Simulation summary

DFT (LDA) gives Ag2ZrCl6 (R-3) (remark: without LO-TO splitting) a highest Γ-point phonon frequency of 334 1/cm.

DFT-HSE06 predicts that SrCaPt6In4 (P6/mmm) (remark: without LO-TO splitting) has a highest Γ-point phonon frequency of 229 1/cm.

DFT-PBEsol gives Al2Ga4SbPAs4 (Cm) (remark: without LO-TO splitting) a highest Γ-point phonon frequency of 406 1/cm.

MACE-MPA-0 (machine-learned potential) predicts that Fe2PtCu2Ni2 (C2/m) (remark: without LO-TO splitting) has a highest Γ-point phonon frequency of 229 1/cm.

PET-OMat-S (machine-learned potential) gives PtCuGaAl (F-43m) (remark: without LO-TO splitting) a highest Γ-point phonon frequency of 239 1/cm.

DFT-PBEsol gives Mg3BeN2O (P4/mmm) (remark: without LO-TO splitting) a highest Γ-point phonon frequency of 1282 1/cm.

SevenNet-0 (machine-learned potential) gives Cu4ZrS4 (I-42m) (remark: without LO-TO splitting) a highest Γ-point phonon frequency of 405 1/cm.

DFT-PBEsol predicts that VNb (Pmm2) (remark: without LO-TO splitting) has a highest Γ-point phonon frequency of 254 1/cm.

DFT-PBEsol predicts that Sr2RhPt3Si4 (P-4m2) (remark: without LO-TO splitting) has a highest Γ-point phonon frequency of 333 1/cm.

PET-OMat-S (machine-learned potential) predicts that Sc4Ag2MgAl (R-3m) (remark: without LO-TO splitting) has a highest Γ-point phonon frequency of 271 1/cm.

rigid-ion Morse (force field) gives Sr3TiSnO7 (I4mm) (remark: without LO-TO splitting) a highest Γ-point phonon frequency of 786 1/cm.

CHGNet 0.3.0 (machine-learned potential) gives NiIn2AlO6 (R3) (remark: without LO-TO splitting) a highest Γ-point phonon frequency of 548 1/cm.

DFT-PBEsol gives La2FeIr4Pb3 (P-4m2) (remark: without LO-TO splitting) a highest Γ-point phonon frequency of 191 1/cm.

DFT-PBEsol predicts that BaZrN2 (R-3m) (remark: without LO-TO splitting) has a highest Γ-point phonon frequency of 566 1/cm.

DFT-PBEsol gives YNbO4 (yttrium orthoniobate) (I4_1/amd) (remark: without LO-TO splitting) a highest Γ-point phonon frequency of 898 1/cm. When YNbO4 (M fergusonite (monoclinic), C2/c) is measured, the highest zone-centre phonon is 832 cm⁻¹ (Raman-active modes only, Raman spectroscopy).

DFT-PBEsol predicts that La4In3 (R-3) (remark: without LO-TO splitting) has a highest Γ-point phonon frequency of 135 1/cm.

DFT-PBEsol predicts that Sr2MgCd3 (Cm) (remark: without LO-TO splitting) has a highest Γ-point phonon frequency of 208 1/cm.

MEAM (force field) gives CrFe5Ni (R3m) (remark: without LO-TO splitting) a highest Γ-point phonon frequency of 257 1/cm.

PET-OMAD-S (machine-learned potential) predicts that Pb2Hg2SSe3 (P3m1) (remark: without LO-TO splitting) has a highest Γ-point phonon frequency of 187 1/cm.

PET-OMat-S (machine-learned potential) predicts that Nb3MnFe2 (P4/mmm) (remark: without LO-TO splitting) has a highest Γ-point phonon frequency of 253 1/cm.

DFT-PBEsol gives TaW5Nb (Fmm2) (remark: without LO-TO splitting) a highest Γ-point phonon frequency of 232 1/cm.

MACE-MPA-0 (machine-learned potential) gives CrCu2 (Pnma) (remark: not the ground state; without LO-TO splitting) a highest Γ-point phonon frequency of 238 1/cm.

PET-OMat-S (machine-learned potential) gives Pt2Cu2Zn (R-3m) (remark: without LO-TO splitting) a highest Γ-point phonon frequency of 233 1/cm.

MACE-MPA-0 (machine-learned potential) gives La3Al15Hf5O37 (Cc) (remark: without LO-TO splitting) a highest Γ-point phonon frequency of 904 1/cm.

PET-OMat-S+D3(BJ) (machine-learned potential) predicts that Cd4Be3S6Se (R3m) (remark: without LO-TO splitting) has a highest Γ-point phonon frequency of 637 1/cm.

PET-MAD-S 1.6 (machine-learned potential) predicts that GeIn2Te4 (I-4) (remark: without LO-TO splitting) has a highest Γ-point phonon frequency of 166 1/cm.

B3LYP gives Sn2ZrO4 (P42/mbc) (remark: without LO-TO splitting) a highest Γ-point phonon frequency of 641 1/cm.

DFT-PBEsol gives Li4NCl (R-3m) (under biaxial strain of +1.5% in the (10-10) plane) (remark: without LO-TO splitting) a highest Γ-point phonon frequency of 600 1/cm.

MACE-MPA-0 (machine-learned potential) predicts that RhSn2 (Fm-3m) (remark: without LO-TO splitting) has a highest Γ-point phonon frequency of 145 1/cm.

SevenNet-0 (machine-learned potential) predicts that RuCoPt2Al6 (P3m1) (remark: without LO-TO splitting) has a highest Γ-point phonon frequency of 340 1/cm.

MACE-MPA-0 (machine-learned potential) predicts that Cu3Co (Immm) (remark: without LO-TO splitting) has a highest Γ-point phonon frequency of 245 1/cm.

PBEsol+U predicts that Sc6UO12 (R-3) (remark: without LO-TO splitting) has a highest Γ-point phonon frequency of 755 1/cm.